Calculated properties

A (100)-oriented surface of CoCu3Al5 in I-4m2 (4.0 Å film) was studied in GGA-PBEsol, where its workfunction equals 4.53 eV.
Within r2SCAN+D3(BJ), Fe3GeTe2 in P63/mmc is found to have a calculated VBM–CBM gap of 0.00 eV.
The point defect O_{i}^{×} in Mg4La2IrCu in Amm2 (24-atom cell) was studied in HSE, where its electronic density of states near the Fermi level (within about 0.4 eV) equals 0.446 states/eV per atom.
A (100)-oriented surface of ordered BaSe0.8Te0.2 in Immm (7.0 Å film) was studied in HSE, where its mean nearest-neighbor separation equals 3.248 angstrom, its height difference between the highest and lowest nuclei in the film equals 5.080 angstrom and its minimum interatomic distance equals 3.215 angstrom.